Computed values

According to r²SCAN, monoclinic C4 La1 Sr1 (C2/m, No. 12) has a volume per atom of 17.9 Å3/atom.